First-principles data

| formula | case | method | result | lab value |
|---|---|---|---|---|
| CsCl-type MnV | - | PBEsol+DMFT | maximum long-time d-shell magnetic moment in the paramagnetic phase 0.076 μ_B; max. instantaneous d moment 1.865 μ_B; quasiparticle mass renormalization 1.237 | - |
| tetragonal barium titanate | +2.4% strain along the [110] axis, no transverse cell relaxation | GW (G₀W₀@PBE) | calculated minimum direct band gap 3.500 eV | unstrained BaTiO3 (tetragonal, P4mm): smallest direct gap 3.13 eV (single crystal, 298 K, from k^2 extrapolation, optical absorption edge) |